DFT results

Task: estimate the r²SCAN result for calcium diffusion along the Σ5 (210)[001] symmetric tilt grain boundary in fcc rhodium (remark: this method missed its lab check).
Answer: relative stability of substitutional Ca (energy above the lowest-energy Ca state there) 0.48 eV, energy of substitutional Ca paired with an Rh-site vacancy, relative to the lowest-energy Ca state there 0.00 eV and energy of the Ca interstitial/interstitialcy relative to the lowest-energy Ca configuration there 1.49 eV